DFT results

Formula, Method, Chemical potential Δμ at clearing [eV], Mean surface stress ⟨f⟩ [N/m], Distance from a phase boundary [eV]
"Sn in Si(001) (strain +3.8%, Δμ_H = 0 eV)", LDA, -1.06, -0.682, 0.14